polar orthorhombic (Pca21) HfO2 with Eu on 6.25% of the cation sites and compensating vacancies on 1.56% of the O sites, stress-free, one quasi-random Hf30Eu2O63 cell
functional: r2SCAN+rVV10
remark: not checked against measurements
Hill bulk modulus: 216 GPa
Hill shear modulus: 109 GPa

polar o-ZrO₂ co-doped with cation-site La (12.5%) and anion-site F (6.25%), stress-free, one quasi-random Zr28La4O60F4 cell
functional: r2SCAN+rVV10
remark: not checked against measurements
Hill bulk modulus: 191 GPa
Hill shear modulus: 90 GPa